{"formula": "Zr7N8", "sg": "P-1", "case": "isolated As impurity", "xc": "r2SCAN", "enthalpy of solution of As [eV]": 2.36, "E_sol(As) at the solubility limit [eV]": 2.36, "As impurity relaxation volume Ω_rel [Å^3]": 11.9}
{"formula": "HfTa5C5", "sg": "C2/m", "case": "isolated As impurity", "xc": "r2SCAN", "enthalpy of solution of As [eV]": 2.58, "E_sol(As) at the solubility limit [eV]": 3.42, "As impurity relaxation volume Ω_rel [Å^3]": 12.0}
{"formula": "V2FeB2", "sg": "P4/mbm", "case": "isolated As impurity", "xc": "r2SCAN", "enthalpy of solution of As [eV]": 1.28, "E_sol(As) at the solubility limit [eV]": 1.96, "As impurity relaxation volume Ω_rel [Å^3]": 10.9}
{"formula": "Hf6C5N", "sg": "C2/m", "case": "isolated As impurity", "xc": "r2SCAN", "enthalpy of solution of As [eV]": 0.58, "E_sol(As) at the solubility limit [eV]": 2.34, "As impurity relaxation volume Ω_rel [Å^3]": 15.3}
{"formula": "FeGe2", "sg": "I4/mcm", "case": "dilute As solute", "xc": "r2SCAN", "enthalpy of solution of As [eV]": 0.16, "E_sol(As) at the solubility limit [eV]": 0.31, "As impurity relaxation volume Ω_rel [Å^3]": 1.7}
{"formula": "Zr5C4", "sg": "R-3m", "case": "isolated As impurity", "xc": "r2SCAN", "enthalpy of solution of As [eV]": -1.11, "E_sol(As) at the solubility limit [eV]": 1.85, "As impurity relaxation volume Ω_rel [Å^3]": 11.3}
{"formula": "YGe2", "sg": "Cmmm", "case": "isolated As impurity", "xc": "r2SCAN", "enthalpy of solution of As [eV]": -0.76, "E_sol(As) at the solubility limit [eV]": 0.81, "As impurity relaxation volume Ω_rel [Å^3]": 1.0}
{"formula": "Fe5Co4", "sg": "I4/mmm", "case": "isolated As impurity", "xc": "r2SCAN", "enthalpy of solution of As [eV]": 0.38, "E_sol(As) at the solubility limit [eV]": 0.65, "As impurity relaxation volume Ω_rel [Å^3]": 2.8}
{"formula": "Mn3Ge5", "sg": "P-4n2", "case": "isolated As impurity", "xc": "r2SCAN", "enthalpy of solution of As [eV]": -0.23, "E_sol(As) at the solubility limit [eV]": 0.38, "As impurity relaxation volume Ω_rel [Å^3]": 0.1}
{"formula": "Dy2Mn3Si5", "sg": "P4/mnc", "case": "isolated As impurity", "xc": "r2SCAN", "enthalpy of solution of As [eV]": -0.24, "E_sol(As) at the solubility limit [eV]": 1.56, "As impurity relaxation volume Ω_rel [Å^3]": 5.1, "enthalpy of solution at saturation relative to that from the pure element [eV]": 1.80}
{"formula": "Ta4NbC4", "sg": "I4/m", "case": "isolated As impurity", "xc": "r2SCAN", "enthalpy of solution of As [eV]": 3.03, "E_sol(As) at the solubility limit [eV]": 4.03, "As impurity relaxation volume Ω_rel [Å^3]": 13.4}
{"formula": "NiPdSi2", "sg": "Pmc21", "case": "isolated As impurity", "xc": "r2SCAN", "enthalpy of solution of As [eV]": 0.60, "E_sol(As) at the solubility limit [eV]": 0.76, "As impurity relaxation volume Ω_rel [Å^3]": 3.9, "enthalpy of solution at saturation relative to that from the pure element [eV]": 0.16}
{"formula": "V5Co", "sg": "Cmmm", "case": "dilute As solute", "xc": "r2SCAN", "enthalpy of solution of As [eV]": -1.46, "E_sol(As) at the solubility limit [eV]": 0.65, "As impurity relaxation volume Ω_rel [Å^3]": 4.7}
{"formula": "Nb3AlC2", "sg": "P63/mmc", "case": "isolated As impurity", "xc": "r2SCAN", "enthalpy of solution of As [eV]": -0.08, "E_sol(As) at the solubility limit [eV]": 1.09, "As impurity relaxation volume Ω_rel [Å^3]": -2.3}